Computed values

## monoclinic V3Ba2O9 (P2_1, No. 4), (001) in-plane biaxial strain of +1%
HSE12 results
net moment: 0.1 μB/atom

## Fr2MoOI5 (I4mm), -1.5% uniaxial strain along [110]
r²SCANh results
remark: not the ground state
net moment: 0.1 μB/atom